Q: What does r²SCAN on HSE06 geometries give for Lu on Hf's site next to Nb on Hf's site in monoclinic HfO2 (space group P21/c) (charge -1, spin 1/2, about C1 symmetry, nucleus: O with 1 Nb at 2.02 Å and 2 Hf at 2.07 to 2.12 Å, 2.02 Å from the atom with the most spin) (remark: in a test radical the isotropic part was over 25% off the all-electron value)?
A: The ¹⁷O A_iso is 0.00 MHz and the anisotropic ¹⁷O hyperfine coupling constant b (A∥ = a + 2b) is -3.51 MHz.